According to DFT (PBEsol), the (001) Sr2NF surface (Fd-3m) (d_slab = 10.6 Å) has a valence band maximum below the vacuum level of 2.53 eV.

At the TM level, Ru2CoNiAl4 (I4/mmm) shows an average DOS within approximately ±0.2 eV of the Fermi level of 0.489 states/eV per atom.